Simulation summary

With DFT (r2SCAN), we obtain for TiMnGa$_{2}$ (P4/mmm, #123) an average QTAIM charge of Ti of 0.94 e, an average QTAIM charge of Mn of 0.34 e and an average QTAIM charge of Ga of -0.64 e.
Calculations on La$_{2}$TiPt$_{4}$Ga$_{3}$ (P$\bar{4}$m2, #115) with DFT (r2SCAN) yield an average QTAIM charge of La of 1.62 e, an average QTAIM charge of Ti of 1.37 e, an average QTAIM charge of Pt of -1.42 e and an average QTAIM charge of Ga of 0.36 e.
With DFT (r2SCAN), we obtain for NaVS2 (R3m) an average QTAIM charge of Na of 0.86 e, an average QTAIM charge of V of 1.56 e and an average QTAIM charge of S of -1.21 e.
With DFT (r2SCAN), we obtain for CrCo$_{2}$Ni (P4/mmm, #123) an average QTAIM charge of Cr of 0.79 e, an average QTAIM charge of Co of -0.18 e and an average QTAIM charge of Ni of -0.44 e.
Calculations on CuC$_{10}$N$_{4}$H$_{4}$S$_{4}$Cl$_{2}$ (P$\bar{1}$, #2) with r²SCAN+rVV10 yield an average QTAIM charge of Cu of 1.05 e, an average QTAIM charge of C of 0.34 e, an average QTAIM charge of N of -1.27 e, an average QTAIM charge of H of 0.12 e, an average QTAIM charge of S of 0.35 e and an average QTAIM charge of Cl of -0.62 e.
Calculations on AgCu(SeO$_{4}$)$_{2}$ (P$\bar{1}$, #2) with r²SCAN+U yield an average QTAIM charge of Ag of 1.17 e, an average QTAIM charge of Cu of 1.36 e, an average QTAIM charge of Se of 2.97 e and an average QTAIM charge of O of -1.06 e.
With DFT (r2SCAN), we obtain for AlTi4S8 (F-43m) an average QTAIM charge of Al of 2.34 e, an average QTAIM charge of Ti of 1.76 e and an average QTAIM charge of S of -1.17 e.
With DFT (r2SCAN), we obtain for Mg$_{2}$ScUN$_{4}$ (P2/m, #10) an average QTAIM charge of Mg of 1.71 e, an average QTAIM charge of Sc of 1.90 e, an average QTAIM charge of U of 2.29 e and an average QTAIM charge of N of -1.90 e.
Calculations on NiCu (I41/amd) with DFT (r2SCAN) yield an average QTAIM charge of Ni of -0.02 e and an average QTAIM charge of Cu of 0.02 e.
With r²SCAN+rVV10, we obtain for C$_{32}$H$_{28}$Cl$_{2}$CuN$_{4}$O$_{2}$ (P$\bar{1}$, #2) an average QTAIM charge of N of -1.30 e, an average QTAIM charge of H of 0.07 e, an average QTAIM charge of Cu of 1.08 e, an average QTAIM charge of C of 0.19 e, an average QTAIM charge of O of -1.20 e and an average QTAIM charge of Cl of -0.65 e.
With DFT (r2SCAN), we obtain for Ba$_{8}$In$_{3}$Ga$_{2}$ (Cmmm, #65) an average QTAIM charge of Ba of 1.04 e, an average QTAIM charge of In of -1.48 e and an average QTAIM charge of Ga of -1.95 e.
With DFT (r2SCAN), we obtain for HfAu$_{9}$ (C2/m, #12) an average QTAIM charge of Hf of 1.96 e and an average QTAIM charge of Au of -0.22 e.